{"formula": "KBaCrF6", "sg": "P63mc", "xc": "r²SCAN+U", "mass per unit volume [g/cc]": 4.35}
{"formula": "Ti2NbCl6", "sg": "P-31m", "xc": "r²SCAN+U+rVV10", "remark": "the magnetic order is undecided", "total magnetic moment per atom [μB per atom]": 0.1}
{"formula": "SiHF3", "sg": "Cmc21", "xc": "HSE06", "theoretical E_g (direct) [eV]": 10.02}
{"formula": "Zr2CuAl3", "sg": "R-3m", "xc": "r2SCAN", "theoretical energy band gap [eV]": 0.0}
{"formula": "HfClF3", "sg": "Fmmm", "xc": "HSE06", "theoretical energy band gap [eV]": 4.7}
{"formula": "FeSO4", "sg": "Pnma", "xc": "r²SCAN+U+rVV10", "mass per unit volume [g/cc]": 3.59, "observed": "FeSO4 (phase not stated): density = 3.65 g/cm³"}
{"formula": "LaI2Br", "sg": "P-1", "xc": "r²SCAN+rVV10", "volume [A^3/atom]": 37}
{"formula": "NaH4BO4", "sg": "I41/a", "xc": "r²SCAN+rVV10", "mass per unit volume [g/cc]": 2.19, "energy relative to competing phases [meV per atom]": 7, "atomization energy per atom [eV/atom]": 4.46, "observed": "NaH4BO4 (triclinic, P-1): density = 1.909 g/cm³ (given as specific gravity)"}